compound; space group; method; avg. Im ε_inter for λ from 800 to 2500 nm
tetragonal LaZn₂Ge₂; P4/nmm, #129; DFT-r2SCAN; 32
tetragonal Au₆AlGe; I4/mmm, #139; DFT-r2SCAN; 37
rhombohedral Mn₃C₂; R-3c, #167; DFT-r2SCAN; 29
tetragonal Ni₂RhPt₃; P4/mmm, #123; DFT-r2SCAN; 51
orthorhombic AgAuSn₂Se₄; Fmm2, #42; r²SCAN+rVV10; 4.5
BaIr6Ga12; R-3m; DFT-r2SCAN; 29
Ni2Pt; Immm; DFT-r2SCAN; 42
Y2Au4CdIn; P4/mmm; DFT-r2SCAN; 38